DFT results

At the DFT-PBEsol level, YIn2GaN4 [Pmm2] (remark: doubtful) shows a hole mass (harmonic mean over directions) of 1.334 m_e.
According to DFT-PBEsol, Lu2N [R-3m] has a phonon-limited resistivity at 300 K of 26.3 μΩ cm.
According to r2SCAN+D3(BJ), Cu2Bi2O2SSe [P4mm] (under uniaxial strain of +1.2% in the [001] direction) has an energy relative to the unstrained cell of 0.557 meV/atom and a uniaxial stress, positive in tension of 0.914 GPa.
According to DFT-r2SCAN, MnGaGe [P4/nmm] ([110]–[001] shear strain: +2.25%) has a mean distance to the nearest neighbour of 2.522 Å, a shortest distance from Mn to its first shell of neighbours of 2.594 Å and a longest distance from Mn to its first shell of neighbours of 2.840 Å.
According to DFT-HSE06, Sc2S [P63/mmc] has a theoretical band gap of 0.00 eV.
At the DFT (LDA) level, YAu4Sn [P6/mmm] shows a density of states within about 0.2 eV of the Fermi level of 0.452 states/eV per atom.
At the DFT-PBEsol level, MgYCu2Ga2 [P-3m1] shows an elastic constant C33 of 118.5 GPa, an elastic constant C44 of 49.67 GPa, a Drude plasma energy (mean over directions) of 5.619 eV, a Drude plasma energy (in the basal plane) of 5.906 eV, a Drude plasma energy (along c) of 4.993 eV and a resistivity times mean free path, ρλ (mean over directions) of 10.38 10⁻¹⁶ Ω m².
According to DFT-HSE06, ordered In0.2Ga0.6Al0.2N [R3m] has a lowest optical phonon at the zone centre (negative if imaginary) of 71.18 cm⁻¹.
At the DFT-HSE06 level, cubic perovskite BaSiO3 [Pm-3m] (remark: doubtful) shows a hole mass (harmonic mean over directions) of 0.643 m_e.
According to DFT-PBEsol, Ag3Rh [P63/mmc] (remark: doubtful: the average over energy may be far from the value at the Fermi level itself, and can even change the other way) has a density of states within about 0.2 eV of the Fermi level of 0.839 states/eV per atom.
At the r2SCAN+D3(BJ) level, ordered Cs0.5Rb0.5NaTiO3 [Amm2] (under uniaxial strain of +2.4% in the [100] direction) shows an energy relative to the unstrained cell of 5.625 meV/atom and a uniaxial stress, positive in tension of 4.967 GPa.
At the HSE03+SOC level, Ta9Sn2Pb [C2/m] shows a volume of 18.7 Å³ per atom.
According to mTASK, CaCdV2O7 [C2] has a theoretical band gap of 3.88 eV.
At the DFT (LDA) level, Sb3AsN4O4 [P1] shows a formation energy of -0.06 eV per atom.
At the HSEsol+SOC level, Mg4CuAg2 [R-3m] shows a density of states within about 0.2 eV of the Fermi level of 0.282 states/eV per atom.
According to DFT-PBEsol, CsRbPb2STe2 [Cm] has a bulk modulus of 14 GPa.